First-principles data

When ZnO (P63mc) with Zr on 6.25% of the Zn sites (2.6×10²¹ cm⁻³) (periodic array of neutral dopants, at the undoped r2SCAN lattice, no spin-orbit coupling) is calculated with TASK on r2SCAN geometries (remark: not checked against measurements), the mean energy of the second-lowest Zr d level in the conduction band (above the valence band edge) is 5.14 eV, the bottom of the second-lowest Zr d level in the conduction band (above the valence band edge) is 4.49 eV, the top of the second-lowest Zr d level in the conduction band (above the valence band edge) is 7.20 eV, the filling of the second-lowest Zr d level in the conduction band is 0.0 % and the share on Zr of the second-lowest Zr d level in the conduction band is 59 %.
We ran DFT (r2SCAN) on rhombohedral (R3m) InGaZnO₄ in which 6.25% of the In is replaced by Zr ([Zr] = 7.7×10²⁰ cm⁻³) (crystalline, separate Ga and Zn layers, periodic dopants (q = 0), undoped r2SCAN cell, w/o SOC) (remark: not checked against measurements) and found that its mean energy of the second-lowest Zr d level in the conduction band (above the valence band edge) is 4.95 eV, its bottom of the second-lowest Zr d level in the conduction band (above the valence band edge) is 4.66 eV, its top of the second-lowest Zr d level in the conduction band (above the valence band edge) is 5.22 eV, its filling of the second-lowest Zr d level in the conduction band is 0.0 % and its share on Zr of the second-lowest Zr d level in the conduction band is 50 %.